Simulation summary

GGA-PBEsol run on L12 Ni3Sn, lutetium substituting for tin (LuSn), substitution level 1/8 finished: near-Fermi-level density of states (DOS, window half-width ≈ 0.4 eV) = 0.886 states/eV per atom
r²SCAN run on intermetallic RuPt2NiAl4 (I4/mmm, No. 139) finished: near-Fermi-level density of states (DOS, window half-width ≈ 0.4 eV) = 0.322 states/eV per atom
mBEEF run on MoPt2SiGe2 (Pmc2_1, No. 26) finished: near-Fermi-level density of states (DOS, window half-width ≈ 0.4 eV) = 0.235 states/eV per atom
GGA-PBEsol run on SnSi3 (tin silicide) (Pm, No. 6), neutral missing silicon atom (VSi) (site 9 of 9), 24-atom host supercell finished: near-Fermi-level density of states (DOS, window half-width ≈ 0.4 eV) = 0.194 states/eV per atom
HSE run on intermetallic La2AuZn4Al3 (P-4m2, No. 115), cadmium substituting for aluminum (CdAl) (5-fold site), substitution level 1/12 finished: near-Fermi-level density of states (DOS, window half-width ≈ 0.4 eV) = 0.402 states/eV per atom
r²SCAN run on CaLaSe2 (calcium lanthanum selenide) (I4_1/amd, No. 141), phosphorus substituting for selenium (PSe), substitution level 1/16 finished: near-Fermi-level density of states (DOS, window half-width ≈ 0.4 eV) = 0.373 states/eV per atom
r²SCAN run on intermetallic ScTiAl6 (P4/mmm, No. 123), neutral missing aluminum atom (VAl) (next to 8 Al, 2 Sc and 2 Ti), 32-atom host supercell finished: near-Fermi-level density of states (DOS, window half-width ≈ 0.4 eV) = 0.352 states/eV per atom
GFN1-xTB (tight binding) run on ZrSnPt3Se10 (zirconium tin platinum selenide) (P3m1, No. 156), bismuth substituting for selenium (BiSe) (site 7 of 10), substitution level 1/30 finished: near-Fermi-level density of states (DOS, window half-width ≈ 0.4 eV) = 0.419 states/eV per atom
LDA run on intermetallic ZrPd2Au (I4/mmm, No. 139) finished: near-Fermi-level density of states (DOS, window half-width ≈ 0.4 eV) = 0.351 states/eV per atom
r²SCAN run on Nb6WCN6 (P3m1, No. 156) finished: near-Fermi-level density of states (DOS, window half-width ≈ 0.4 eV) = 0.141 states/eV per atom
rMS-RPBEl run on Pt6Te7I (R3m, No. 160), pair in the far arrangement finished: near-Fermi-level density of states (DOS, window half-width ≈ 0.4 eV) = 0.347 states/eV per atom
HSE run on intermetallic La2RhIn8 (P4/mmm, No. 123), silver substituting for indium (AgIn) (site 2 of 3), dopant: Ag, 12.5% (remark: doubtful: the average over energy may be far from the value at the Fermi level itself, and can even change the other way) finished: near-Fermi-level density of states (DOS, window half-width ≈ 0.4 eV) = 0.344 states/eV per atom
HSE run on Zr3Ta5C8 (zirconium tantalum carbide) (Cm, No. 8), neutral missing tantalum atom (VTa) (site 4 of 5), 48-atom host supercell finished: near-Fermi-level density of states (DOS, window half-width ≈ 0.4 eV) = 0.205 states/eV per atom
BEEF-vdW run on 6H-BaFeO3, cadmium substituting for iron (CdFe) (site 2 of 2), substitution level 1/6 finished: near-Fermi-level density of states (DOS, window half-width ≈ 0.4 eV) = 0.273 states/eV per atom, spin polarization around the Fermi energy = -37.09 %, M_tot per cell = 17.58 μ_B, maximum local spin moment = 3.606 μ_B
v2-sregTM run on Au2AgSn4 (R-3m), Ga substituting for Sn (4-fold site), 25% Ga finished: near-Fermi-level density of states (DOS, window half-width ≈ 0.4 eV) = 0.363 states/eV per atom
MGGAC run on Ca5InSi2 (calcium indium silicide) (Fmmm, No. 69) (remark: doubtful: the average over energy may be far from the value at the Fermi level itself, and can even change the other way) finished: near-Fermi-level density of states (DOS, window half-width ≈ 0.4 eV) = 0.549 states/eV per atom